Simulation summary

Within PBEsol+DMFT, monoclinic CoPS (P21/c, #14) is found to have a highest long-lived on-site d-electron moment in the paramagnetic (PM) phase of 0.004 μ_B and a largest unscreened (instantaneous) d-shell local moment of 1.300 μ_B.

Ti2MnRh2CoAl2 (P-4m2) was studied in PBEsol+DMFT, where its highest long-lived on-site d-electron moment in the paramagnetic (PM) phase equals 0.372 μ_B, its largest unscreened (instantaneous) d-shell local moment equals 1.875 μ_B and its quasiparticle mass renormalization equals 1.405.

tetragonal VCr2CoRh4 (I4/mmm, #139) (pressure: 6 GPa) was studied in PBEsol+DMFT, where its highest long-lived on-site d-electron moment in the paramagnetic (PM) phase equals 1.239 μ_B, its largest unscreened (instantaneous) d-shell local moment equals 2.416 μ_B and its quasiparticle mass renormalization equals 1.913.

tetragonal HfNi2Si2 (I4/mmm, #139) (under uniaxial strain of +1.5% in the [100] direction) was studied in PBEsol+DMFT, where its highest long-lived on-site d-electron moment in the paramagnetic (PM) phase equals 0.048 μ_B, its largest unscreened (instantaneous) d-shell local moment equals 0.963 μ_B and its quasiparticle mass renormalization equals 1.133.

trigonal V2Os (P-3m1, #164) was studied in PBEsol+DMFT, where its highest long-lived on-site d-electron moment in the paramagnetic (PM) phase equals 0.120 μ_B, its largest unscreened (instantaneous) d-shell local moment equals 1.825 μ_B and its quasiparticle mass renormalization equals 1.196.

orthorhombic NiSb2O6 (Cmmm, #65) was studied in PBEsol+DMFT, where its highest long-lived on-site d-electron moment in the paramagnetic (PM) phase equals 1.858 μ_B and its largest unscreened (instantaneous) d-shell local moment equals 1.898 μ_B.

tetragonal V3FeCo4 (I4/mmm, #139) (pressure: 5 GPa) was studied in PBEsol+DMFT, where its highest long-lived on-site d-electron moment in the paramagnetic (PM) phase equals 0.684 μ_B, its largest unscreened (instantaneous) d-shell local moment equals 1.896 μ_B and its quasiparticle mass renormalization equals 1.555.

Within PBEsol+DMFT, cubic Ru6CoAg (Pm-3, #200) is found to have a highest long-lived on-site d-electron moment in the paramagnetic (PM) phase of 0.765 μ_B, a largest unscreened (instantaneous) d-shell local moment of 1.661 μ_B and a quasiparticle mass renormalization of 1.606.

SnMn4Se2Te3 (I-4m2) was studied in PBEsol+DMFT, where its highest long-lived on-site d-electron moment in the paramagnetic (PM) phase equals 4.817 μ_B and its largest unscreened (instantaneous) d-shell local moment equals 4.835 μ_B.

triclinic Cd2Mn2SSe3 (P1, #1) (under uniaxial strain of +2.4% in the [001] direction) was studied in PBEsol+DMFT, where its highest long-lived on-site d-electron moment in the paramagnetic (PM) phase equals 4.822 μ_B and its largest unscreened (instantaneous) d-shell local moment equals 4.841 μ_B.

Within PBEsol+DMFT, TaMo2S4 (C2/m) (on the lattice of VMo2S4) is found to have a highest long-lived on-site d-electron moment in the paramagnetic (PM) phase of 0.116 μ_B, a largest unscreened (instantaneous) d-shell local moment of 1.720 μ_B and a quasiparticle mass renormalization of 1.075.

Within PBEsol+DMFT, tetragonal Pt5Ni2 (I4/mmm, #139) (under uniaxial strain of +1% in the [110] direction) is found to have a highest long-lived on-site d-electron moment in the paramagnetic (PM) phase of 0.347 μ_B, a largest unscreened (instantaneous) d-shell local moment of 1.042 μ_B and a quasiparticle mass renormalization of 1.415.

hexagonal VCrP (P-62m, #189) (at the lattice parameters of TiCrP) was studied in PBEsol+DMFT, where its highest long-lived on-site d-electron moment in the paramagnetic (PM) phase equals 0.307 μ_B, its largest unscreened (instantaneous) d-shell local moment equals 1.974 μ_B and its quasiparticle mass renormalization equals 1.357.

cubic MnNi2Li (Fm-3m, #225) (at the lattice parameters of MnPd2Li) was studied in PBEsol+DMFT, where its highest long-lived on-site d-electron moment in the paramagnetic (PM) phase equals 3.766 μ_B and its largest unscreened (instantaneous) d-shell local moment equals 3.869 μ_B.

Within PBEsol+DMFT, Mn3Si2 (R-3m) is found to have a highest long-lived on-site d-electron moment in the paramagnetic (PM) phase of 0.966 μ_B, a largest unscreened (instantaneous) d-shell local moment of 2.133 μ_B and a quasiparticle mass renormalization of 2.332.

tetragonal LaV2Si2C (P4/mmm, #123) was studied in PBEsol+DMFT, where its highest long-lived on-site d-electron moment in the paramagnetic (PM) phase equals 0.352 μ_B, its largest unscreened (instantaneous) d-shell local moment equals 1.826 μ_B and its quasiparticle mass renormalization equals 1.364.